First-principles data

| formula | functional | remark | result |
|---|---|---|---|
| single Ti atom on freestanding monolayer 1H-MoS2 with a top-and-bottom S pair both substituted by O | r²SCAN+rVV10 | not checked against measurements; a trap on the path costs more to leave; assumes that the spin changes freely | cross-layer diffusion barrier starting at the landing site 2.24 eV |
| single Ni atom on suspended graphene with a hexavacancy (one C6 ring missing) whose 6 rim atoms are each saturated with one F | HSE06+rVV10 on r²SCAN+rVV10 geometries | not checked against measurements; a trap on the path costs more to leave | cross-layer diffusion barrier starting at the landing site 1.03 eV |
| one Al atom on free-standing monolayer 1H-MoS2 with one S vacancy in the upper face, at 2% biaxial tension | r²SCAN+rVV10 | not checked against measurements; assumes that the spin changes freely | E_a for penetration of the sheet from above, from the landing site 3.14 eV; bottom-to-top penetration barrier (E_b) from the as-landed adsorbed state 2.52 eV |
| single Bi atom adsorbed on a free-standing 1H-MoS2 monolayer containing one substitutional Re at one Mo site | rev-vdW-DF2 on r²SCAN+rVV10 geometries | not checked against measurements; assumes that the spin changes freely | cross-layer diffusion barrier starting at the landing site 6.21 eV |